Q: What does DFT-r2SCAN give for ScHfFeRu in P4mm?
A: The abs(CQ) for Hf is 499 MHz, the highest-frequency Hf NQR line is 107 MHz, the principal component of the electric field gradient at the iron site is 0.82 ×10²¹ V/m², the EFG asymmetry parameter η at the Fe site is 0.00, the principal component of the electric field gradient at the ruthenium site is 1.91 ×10²¹ V/m² and the EFG asymmetry parameter η at the Ru site is 0.00.

Q: What does DFT-r2SCAN give for Mg3Mn2Ga in Fd-3m?
A: The abs(CQ) for Mn is 27.3 MHz, the highest-frequency Mn NQR line is 8.11 MHz, the principal component of the electric field gradient at the gallium site is -10.3 ×10²¹ V/m², the EFG asymmetry parameter η at the Ga site is 0.08, the abs(CQ) for Ga is 42.4 MHz and the highest-frequency Ga NQR line is 21.2 MHz.

Task: estimate the DFT-r2SCAN result for ScMg2Zn6 in P6/mmm.
Answer: abs(CQ) for Mg 1.41 MHz, highest-frequency Mg NQR line 0.424 MHz, principal component of the electric field gradient at the zinc site 6.04 ×10²¹ V/m², EFG asymmetry parameter η at the Zn site 0.91, abs(CQ) for Zn 17.8 MHz and highest-frequency Zn NQR line 4.78 MHz

Task: estimate the DFT-r2SCAN result for ordered Mg0.5Zn0.5Pt in P4/mmm.
Answer: abs(CQ) for Zn 4.84 MHz and highest-frequency Zn NQR line 1.45 MHz

Task: estimate the DFT-r2SCAN result for ThCu2Ge2 in I4/mmm.
Answer: abs(CQ) for Cu 7.43 MHz, highest-frequency Cu NQR line 3.72 MHz, principal component of the electric field gradient at the germanium site 9.77 ×10²¹ V/m², EFG asymmetry parameter η at the Ge site 0.00, abs(CQ) for Ge 46.3 MHz and highest-frequency Ge NQR line 7.72 MHz

Task: estimate the r2SCAN+rVV10 result for TiAsSe4 in C2/m.
Answer: abs(CQ) for As 27.7 MHz and highest-frequency As NQR line 14.3 MHz

Task: estimate the DFT-r2SCAN result for Rb2HfW3O12 in R-3m.
Answer: abs(CQ) for Hf 293 MHz, highest-frequency Hf NQR line 62.7 MHz, principal component of the electric field gradient at the tungsten site -27.0 ×10²¹ V/m² and EFG asymmetry parameter η at the W site 0.30

Q: What does r2SCAN+U give for Cs2Mn(CO3)2 in R-3m?
A: The abs(CQ) for Mn is 21.8 MHz, the highest-frequency Mn NQR line is 6.53 MHz, the principal component of the electric field gradient at the carbon site is 2.83 ×10²¹ V/m², the EFG asymmetry parameter η at the C site is 0.00, the principal component of the electric field gradient at the oxygen site is -13.5 ×10²¹ V/m² and the EFG asymmetry parameter η at the O site is 0.94.